At the r2SCAN meta-GGA level, SrBa3Li4F12 (Im-3m) shows a formation energy from the elements of -3.8 eV atom⁻¹.
At the BEEF-vdW level, PbInIBr2 (P-1) shows a formation energy from the elements of -0.8 eV atom⁻¹.
At the r2SCAN meta-GGA level, VAlNaO4F (C2/c) shows a formation energy from the elements of -2.9 eV atom⁻¹.
According to r2SCAN meta-GGA, Tm2UO6 (Immm) has a formation energy from the elements of -3.8 eV atom⁻¹.
According to r2SCAN+rVV10, K3CsSe2 (Pn-3m) has a formation energy from the elements of -1.3 eV atom⁻¹.
At the r2SCAN meta-GGA level, Al6MgSi4 (R-3c) shows a formation energy from the elements of 0.3 eV atom⁻¹.
According to r2SCAN+rVV10, Na2RbCs2H5 (I4/mmm) has a formation energy from the elements of -0.3 eV atom⁻¹.
At the r2SCAN meta-GGA level, HfSbTe (Immm) shows a formation energy from the elements of -0.7 eV atom⁻¹.
According to HSE06 hybrid DFT, cubic perovskite CaCsF3 has a formation energy from the elements of -3.6 eV atom⁻¹.
According to r2SCAN+rVV10, TaNaSe2 (P63/mmc) has a formation energy from the elements of -1.1 eV atom⁻¹.
At the r2SCAN+rVV10 level, HgPO3Br (P21) shows a formation energy from the elements of -1.6 eV atom⁻¹.
At the r2SCAN+rVV10 level, Na2SeO4 (Fddd) shows a formation energy from the elements of -1.5 eV atom⁻¹. Experiment gives Na2SeO4 (Fddd) a formation enthalpy of -258 kcal/mol, or -1.6 eV/atom (298 K).